Q: What does PET-OMat-S (machine-learned potential) give for BeMg3SeTe2S (Cm) (remark: doubtful: the cell and its end members may not have kept one structure)?
A: The enthalpy of mixing ΔH_mix from the Cm end members BeMg3SeTe3 and BeMg3SeS3 is 86.47 meV/atom.